[rev-vdW-DF2 on r²SCAN+rVV10 geometries] vitreous Si₂N₂O, one He atom, at the bottleneck of one cell, ring of 5 Si, 4 N and 1 O atoms, centered 2.1 Å from the nearest atom of the unperturbed glass, shortest contact He–N 2.23 Å (remark: not checked against measurements; a learned potential made the glass): gas permeation barrier, taken as the maximum insertion energy along the easiest path through the glass with respect to the free gas = 0.92 eV, diffusion barrier (highest point on the lowest-barrier path through the glass, relative to the lowest-energy site) = 0.89 eV
[r²SCAN+rVV10] initially clean Cu(110) after adsorption of 5.6 S atoms per nm², reaction 1/2 S2(g) → S(surface), periodic surface cell, 0.72 nm² in area (remark: this method missed its lab check): avg. reaction energy, zero to current coverage = -2.68 eV, average reaction energy from 2.8 per nm² to this coverage = -2.57 eV
[HSE06 on r²SCAN geometries] amorphous-phase InGaZnO₄, O atom (bonded to 2 Ga and 1 Zn; 3.45 Å from the defect) at an O vacancy (charge +2; the missing O was bonded to 1 In and 2 Ga; nearest metals Ga at 1.9 Å, Ga at 2.2 Å, In at 2.3 Å, Zn at 2.8 Å and Zn at 2.9 Å) (remark: such values missed their lab check; a learned potential made the glass): oxygen-17 quadrupolar coupling C_Q = 4.54 MHz
[PBEsol on rescaled r²SCAN geometries] Al3Sc (Pm-3m), interstitial Cl, most stable site, Cl taken from Cl2 gas (remark: not checked against measurements): solution energy without ZPE correction = 3.15 eV, dissolution energy with r2SCAN zero-point correction = 3.17 eV
[LAK + Landauer transport] Σ87 (11 -7 2)[11-2] symmetric tilt grain boundary in bcc Ta (remark: the same calculation in r2SCAN missed its lab check; may depend on the cell's size): specific resistance (resistance × area) = 0.821 fΩ m², R̄ = 57.4 %, Landauer conductance per unit cross-sectional area = 0.6996 ×10¹⁵ S/m²
[RPBE//rev-vdW-DF2] SiHI₂/Si-terminated NbSi₂(101̄2) with an Br precoverage of 6.5 nm⁻², slab area 1.53 × 10⁻¹⁴ cm² per cell (remark: the same calculation in rev-vdW-DF2 missed its lab check on clean surfaces; the surface itself rearranges; the layer rearranges into a higher form than its reference, and a lower one may exist): formation energy referenced to gas-phase HI, SiH₄ and H₂ = 0.21 eV
[RPBE//rev-vdW-DF2] elementary step Ta(HCl)(NH₂)Cl₂(ad) → Ta(NH₂)Cl₂(ad) + HCl(ad) on ε-TaN(101̄1) terminated by N atoms (remark: a reactant or product has no intact minimum): barrier height from the adsorbed reactant to the transition state = 0.10 eV
[HSE06 ΔSCF] amorphous Al2O3 on ZnO(11-20), O atom (bonded to 4 Al at 1.78 to 2.13 Å; 3.1 Å into the amorphous Al2O3 from the interface) in a stack (remark: atoms' shifts narrowly missed their lab check; one small model of the interface; includes this model's interface dipole): O 1s core-level shift with respect to the mean binding energy in the ZnO interior = -0.03 eV
[r²SCAN with HSE06 band edges] alpha-quartz GeO2 (P3121), Mo on Ge's site, in the growth that favours it most, with chemical potentials relative to the elements of -1.06 eV for Mo and 0 eV for Ge (remark: not checked against measurements): defect formation energy of the +2 charge state for E_F at the valence band edge = -4.84 eV, defect formation energy of the +1 charge state for E_F at the valence band edge = -1.96 eV, defect formation energy of the 0 charge state for E_F at the valence band edge = 2.15 eV, midgap formation energy = 0.65 eV
[HSE06 ΔSCF on r²SCAN+rVV10 geometries] HfO₂(1̄11) (monoclinic, clean surface), surface Hf atom (bonded to 7 O; 1.4 Å below the surface's top heavy atom; one of 3 alike) (remark: its lab check passed, but had no case like this; its calibration, in a metal, may not carry over; less sure for a transition metal in a compound): Hf 4f7/2 binding energy (referenced to the vacuum level, calibrated to one measured line) = 21.30 eV
[dielectric-dependent range-separated hybrid r²SCAN] an adatom of Ag on free-standing monolayer 2H-WS2 (remark: a charge is only barely stable): most positive stable charge state = 1 e, q_min (stable charge states) = -1 e
[r²SCAN on r²SCAN+rVV10 geometries] zinc-blende ZnS(110), with one H2S for each top Zn, a third of them split into SH and H, C atom (in C6H18HfN3; bonded to 3 H and N; one of 6 alike) of the adsorbed product of the step S-H* + Hf(NMe2)4 → S-Hf(NMe2)3* + HNMe2, coverage 0.82 per nm² (remark: the surface is metastable, as it has a lower form; the product may have lower forms): Bader atomic charge q(C) in the electronic ground state = 0.41 e, atoms-in-molecules (AIM) charge on C with the core vacancy present and its charge counted = -0.74 e, core-hole-induced increase in the adsorbate's Bader electron count (overestimates CT) = 0.12, full span of initial-state C 1s XPS shifts within the set of like atoms (highest − lowest) = 0.27 eV
[RPBE on rescaled PBEsol geometries] Pt (Fm-3m), adsorbed atomic O on the (111) surface, unreconstructed, with the B step (close-packed, with a triangular microfacet), on the vicinal (332) surface with terraces 12.8 Å wide, one O per 8.3 Å of step, with O at the step, in an fcc hollow, bonded to 2 Pt of the step's edge and 1 Pt of the terrace (remark: not checked against measurements): energy relative to the most stable terrace site = -0.25 eV
[r²SCAN + SOC + Boltzmann transport with a constant mean free path] Pd₃S (Cmcm), crystal structure from r²SCAN, cell edges b, c, a in order of increasing length (remark: not checked against measurements): transverse ordinary magnetoresistance Δρ/ρ_0 (three-axis mean, B × mean free path = 100 T·nm) = 3.5 %, transverse ordinary magnetoresistance Δρ/ρ_0 (three-axis mean, B × mean free path = 1000 T·nm) = 68 %, orbital contribution to the longitudinal magnetoresistance at Bλ = 100 T nm, averaged over x, y and z = 1.6 %, orbital contribution to the longitudinal magnetoresistance at Bλ = 1000 T nm, averaged over x, y and z = 27 %
[HSE06 on r²SCAN+rVV10 geometries] antipolar orthorhombic Pbca Hf₀.₅Zr₀.₅O₂ with a cerium cation fraction of 6.25%, coherent with the (001) plane of the polar phase at -1% biaxial strain, in its own most stable orientation, one SQS supercell (Hf₁₅Zr₁₅Ce₂O₆₄) (remark: not checked against measurements): HOMO energy relative to the polar Pca2_1 film, anion-aligned = -0.12 eV, conduction-band-minimum shift from the polar Pca21 film's value, anion-aligned = 0.00 eV
[PBE0-D3(BJ)/SMD//B3LYP-D4] reaction of HCl with Si(OH)₃–OSiH₃ (model compound for SiO₂) that cleaves the Si–O linkage in aqueous solution, explicit solvation by 3 extra waters, 1 molar etchant in preassociated form, associative channel (remark: this method missed its lab check): activation free energy at 25 °C (largest rise from the reactants or any earlier minimum) = 93.4 kJ/mol, common logarithm of the transition-state theory (TST) rate per bond per second with 1 molar pre-associated etchant at 25 °C = -3.6
[ωB97M-V/C-PCM//B3LYP-D4] Sn-N bond-breaking reaction in wet etching of an oxidized tin nitride surface (modeled as the cluster Sn(OH)₃-NHSn(OH)₃) by aqueous OH⁻, 1 M etchant, +3 explicit H2O, hydrolytic cleavage (remark: this method missed its lab check; the change with temperature is unreliable; the metal has fewer neighbors than in many solids, so may react far more easily than its film; the metal may hold too few waters; ωB97M-V's barriers on metals are below measured ones; forms with a further bridge, which can be much lower, were left out): common logarithm of the transition-state theory (TST) rate per bond per second in 1 molar etchant at 80 °C = 4.8
[transition-state theory on optB88-vdW//r²SCAN+rVV10] OH-terminated amorphous Al₂O₃ (7.2 OH nm⁻²), reaction CoCp(CO)2 → Co(CO)2* + C5H5* (CoCp(CO)2 = dicarbonyl(cyclopentadienyl)cobalt), 1.11 nm² supercell, gas pressure 10 Pa (remark: r2SCAN+rVV10 missed its lab check on sticking probabilities; a higher saddle may lie on the way; includes a surface proton's move; one patch of a glass that a learned potential made; other bonds change too; the saddle covers only part of the step; the slab has a lower form; with estimated vibrations): lg(k/s⁻¹) for the reaction starting from the adsorbed state, 250 °C = -7.7
[optB88-vdW//r²SCAN+rVV10] OH-terminated amorphous TiO₂ (4.1 OH nm⁻²), reaction [C4H9S]* + Ti(NMe2)4 → NMe2* + [C4H9S]Ti(NMe2)3 (Ti(NMe2)4 = tetrakis(dimethylamido)titanium) at a full inhibitor layer of butanethiol (bound by BuSH + OH* → C4H9S* + H2O; 2.7 per nm²), 1.46 nm² of surface per supercell (remark: not checked against measurements; in the adsorbed product the ligand only bridges to the surface; one patch of a glass that a learned potential made): E(adsorbed products) − E(separated reactants) = -1.66 eV
[r²SCAN+rVV10] polar orthorhombic (Pca21) HfO2 with Al on 6.25% of the cation sites and Ta on 6.25% of the cation sites, stress-free, one quasi-random Hf28Al2Ta2O64 cell, single domain, axis 1 the long one and 3 along the polarization as counted from fluorite (remark: not checked against measurements): d33 = -2.0 pm/V, d31 = -5.6 pm/V, d32 = -1.7 pm/V, d15 = -4.8 pm/V, d24 = 7.3 pm/V, clamped-film piezoelectric coefficient d33,f along c = -3.88 pm/V
[r²SCAN+rVV10] short-circuited W(110)/Hf₀.₅Zr₀.₅O₂(001)/W(110) capacitor with a polar Pca2_1 film, 8 cation layers thick, ordered alloy, bcc W strained to match the film, abrupt interfaces, single domain, polarization relative to cubic fluorite, 1/2 extra H per outermost cation at the top interface, P pointing away from that interface (remark: not checked against measurements): zero-field P_z of the mid-film structure (cubic fluorite reference) = 56.7 μC/cm², electric displacement D at the film center = 56.9 μC/cm², strain normal to the interface at the film's mid-thickness, taking bulk with the same in-plane lattice as zero = -0.2 %, average out-of-plane polar cation–anion displacement in the bulk = 0.29 Å
[ωB97M-V//ωB97X-D3(BJ)] the gas-phase dissociative electron attachment e⁻ + RuOF3 → RuOF2⁻ + F (remark: not checked against measurements): thermochemical reaction threshold ΔE(0 K) = 0.29 eV
[HSE06 ΔSCF on r²SCAN geometries] amorphous In-Ga-Zn-O (In:Ga:Zn = 2:1:1), Zn atom (neighbours O at 1.89, 1.95, 1.97 and 2.02 Å; nearest metal In at 2.99 Å), quenched, defect-free, sample ID 5 (remark: not checked against measurements; a learned potential made the glass): Zn 2p chemical shift in binding energy, referenced to the average of all Zn sites in the defect-free film = 0.15 eV
[optB88-vdW//r²SCAN+rVV10] bare Ru(0001), reaction [C5H6O2]H* + Hf(OtBu)4 → [C5H6O2]Hf(OtBu)3* + tBuOH (Hf(OtBu)4 = tetrakis(tert-butoxo)hafnium) at a full inhibitor layer of acetylacetone (enol) (bound by Hacac → C5H7O2* + ½ H2; 2.5 per nm²), 1.57 nm² cell (remark: not checked against measurements): transition-state energy relative to the separated reactants = -0.47 eV, reaction barrier from the adsorbed state = 1.02 eV, E(adsorbed products) − E(separated reactants) = -1.01 eV, ΔE_rxn (separated reactants → separated products) = 0.05 eV
[harmonic transition-state theory on optB88-vdW//rev-vdW-DF2] reaction Mo(CH3NCH2)(N(CH3)2)* → Mo(N(CH3)2)* + CH3NCH2* on Mo(111) (remark: the same calculation in rev-vdW-DF2 missed its lab check on barriers): log10 of the forward rate constant in s⁻¹ at 200 °C = 7.3, log10 of the forward rate constant in s⁻¹ at 300 °C = 8.4, log10 of the forward rate constant in s⁻¹ at 400 °C = 9.2, log10(k_rev/s⁻¹) at 300 °C, per site at unit coverages = 7.5
[r²SCAN] zinc (Zn) (P6₃/mmc), (0001) cleavage, bulk interplanar distance at the cut d = 2.46 Å: decohesion energy without relaxation at a separation of 0.15 Å beyond the equilibrium interplanar spacing = 0.023 J m-2, decohesion energy without relaxation at a separation of 0.3 Å beyond the equilibrium interplanar spacing = 0.074 J m-2, decohesion energy without relaxation at a separation of 0.45 Å beyond the equilibrium interplanar spacing = 0.133 J m-2, decohesion energy without relaxation at a separation of 0.6 Å beyond the equilibrium interplanar spacing = 0.193 J m-2, decohesion energy without relaxation at a separation of 0.8 Å beyond the equilibrium interplanar spacing = 0.273 J m-2, decohesion energy without relaxation at a separation of 1.05 Å beyond the equilibrium interplanar spacing = 0.365 J m-2
[CCSD(T)//PBE0-D3(BJ)] gas-phase reaction Pt(CH2CHCH2)2 → PtH(CH2CHCH2) + CH2CCH2 (remark: not checked against measurements): molar reaction enthalpy at 298 K = 270.4 kJ/mol
[ωB97M-V/SMD//B3LYP-D4 with 12 explicit outer waters] the aqueous equilibrium [VOCl(H2O)4]⁺ + Cl⁻ ⇌ [VOCl2(H2O)3] + H2O (remark: this method missed its lab check; the method's mean absolute error on like measurements is 1.8 log units): log₁₀ K_bind (25 °C) = -2.2, standard Gibbs energy of reaction (Δ_rG°) at 25 °C = 12.7 kJ/mol
[HSE06 ΔSCF on r²SCAN geometries] diamond cubic Si (Fd-3m), As on Si's site next to N on Si's site, charge 0, atom: As with 3 Si at 2.38 Å, part of the defect (remark: such values missed their lab check; one k-point can split like atoms by about 0.3 eV): As 3d core-level binding energy shift relative to substitutional As on the Si site in charge state +1 = -1.35 eV
[r²SCAN on r²SCAN+rVV10 geometries] substrate-free ZrO₂ film with a thickness of 3 cation layers, cut parallel to the (001) plane of the polar Pca21 crystal, polar axis [001], coverage of 2 H₂O per 27 Å² on each face, with 1 H⁺ per 27 Å² shifted from the positive face to the negative face (remark: not checked against measurements; sensitive to the arrangement of H): vacuum level of the positively polarized surface relative to the negatively polarized surface = 0.32 eV
[ωB97M-V/C-PCM//B3LYP-D4] Ge–H bond cleavage in the germanium cluster model Ge(GeH₃)(OH)₂-H by OH⁻ in aqueous solution, 3 extra explicit H2O, [etchant] = 1 M, associative pathway (remark: this method missed its lab check): Gibbs free energy of the product complex relative to the separated reactants at 25 °C = -15.8 kJ/mol
[r²SCAN+rVV10] monoclinic Hf₀.₅Zr₀.₅O₂, space group P21/c, with Gd on 12.5% and Nb on 12.5% of cation sites, fully relaxed, single Hf₁₂Zr₁₂Gd₄Nb₄O₆₄ SQS: orientationally averaged static dielectric constant, clamped cell = 20.6, ε_min^S (static, smallest principal value) = 16.3, ε_2^S (static, ε_1^S ≤ ε_2^S ≤ ε_3^S, principal values) = 21.8, ε_max^S (static, largest principal value) = 23.7